DFT results

## BeHg3S4 (space group I-42m), -1% biaxial strain parallel to (001)
HISS results
calculated smallest direct gap: 1.863 eV
ΔE vs. the undeformed cell: 1.098 meV/atom
⟨σ∥⟩ (tension positive): -0.806 GPa

## Ti3Rh (space group Cmcm)
HSE06 hybrid DFT results
D(E) averaged from about 0.2 eV below to about 0.2 eV above EF: 0.403 states/eV per atom

## double perovskite MgLa2GeO6, +1% strain applied along the [11-20] axis
r2SCAN meta-GGA results
unit cell dimension c: 13.38 angstrom
ρ_calc: 6.635 g/cm3
⟨dNN⟩: 2.017 angstrom
longest O bond length in the first coordination shell: 2.051 angstrom
strain averaged over the two transverse directions: -0.287 %

## Nb2WC2 (space group R3m)
PET-OMat-S (machine-learned potential) results
elastic modulus C44: 113.7 GPa
isotropic Poisson ratio (VRH): 0.297
longitudinal wave speed cL in a polycrystal: 6.422 km s⁻¹
S-wave velocity of the polycrystalline material: 3.453 km s⁻¹
Debye characteristic temperature from elastic data: 492.3 K

## IrIn6 (space group P4/mmm)
DFT-LDA results
calculated electronic band gap: 0.0 eV

## Ag2ZnSiTe4 (space group I-4)
DFT (PBEsol) results
enthalpy of formation: -0.1 eV atom⁻¹

## Hf4Mn (space group I4/m)
DFT (PBEsol) results
lowest optical phonon frequency at Γ (imaginary shown as negative): 44.07 1/cm

## Pb5Si2C (space group Cmm2)
DFT (PBEsol) results
enthalpy of formation: 0.5 eV atom⁻¹

## Be2Zn3STe4 (space group R3m)
DFT (PBEsol) results
lowest optical phonon frequency at Γ (imaginary shown as negative): 32.48 1/cm

## Ti4TaW3Al2 (space group P4mm)
HSE06 hybrid DFT results
remark: doubtful: it includes the strain energy of another functional's geometry
enthalpy of formation: -0.2 eV atom⁻¹

## Na2HgTe2 (space group I4/mmm)
DFT (PBEsol) results
extinction coefficient κ (λ = 193 nm): 1.627

## ZrNiSn (space group P6_3mc)
r2SCAN meta-GGA results
D(E) averaged from about 0.2 eV below to about 0.2 eV above EF: 0.217 states/eV per atom

## In2GaAl2As5 (space group R3m)
r2SCAN meta-GGA results
lowest optical phonon frequency at Γ (imaginary shown as negative): 37.10 1/cm
directionally averaged lattice thermal conductivity κL at 300 K: 19.19 W m-1 K-1
phonon thermal conductivity perpendicular to the c-axis at 300 K: 23.04 W m-1 K-1
Tr(κL)/3 at 300 K with zero isotopic mass variance: 19.26 W m-1 K-1

## NaScMnCl6 (space group P312)
HSE06 hybrid DFT results
ρ_calc: 2.443 g/cm3
⟨dNN⟩: 2.545 angstrom
cell parameter a: 6.490 angstrom
unit cell dimension c: 6.252 angstrom
mean bond length between the Na site and its 6 nearest neighbours: 2.895 angstrom

## Cu3Ga (space group I4/mmm)
HSE12 results
lowest optical phonon frequency at Γ (imaginary shown as negative): 134.6 1/cm

## Rb3LuBr6 (space group R-3)
DFT (PBEsol) results
atomic volume: 39 Å3/atom

## Ti2SiSn (space group I-4m2)
PET-OMat-S (machine-learned potential) results
remark: without LO-TO splitting
highest Γ-point phonon frequency: 295 1/cm

## W3TiC4 (space group Cmm2)
r2SCAN meta-GGA results
electrical resistivity at 300 K: 49 micro-ohm cm

## IrCoAl2 (space group Fm-3m)
optB88-vdW results
D(E) averaged from about 0.2 eV below to about 0.2 eV above EF: 0.473 states/eV per atom
average band velocity magnitude at EF: 3.330 10⁵ m/s

## La2CoSn (space group R3m)
r²SCAN+SOC results
D(E) averaged from about 0.2 eV below to about 0.2 eV above EF: 0.901 states/eV per atom
average band velocity magnitude at EF: 2.317 10⁵ m/s

## SnZnSe2 (space group Cm)
HSE06 hybrid DFT results
atomic volume: 29 Å3/atom

## LaAuSe2 (space group Pnnm), -1.5% biaxial strain parallel to (010)
PET-OMat-S+D3(BJ) (machine-learned potential) results
ΔE vs. the undeformed cell: 1.128 meV/atom
⟨σ∥⟩ (tension positive): -0.467 GPa

## TeSe3O8 (space group Ama2), -3% uniaxial deformation along [010], cell otherwise fixed
r²SCAN+rVV10+SOC results
ΔE vs. the undeformed cell: 1.828 meV/atom
uniaxial normal stress (compression negative): -1.395 GPa

## KNaBa2Br6 (space group R3), +1.5% biaxial strain parallel to (0001)
GW (G0W0 from r²SCAN) results
calculated electronic band gap: 7.0 eV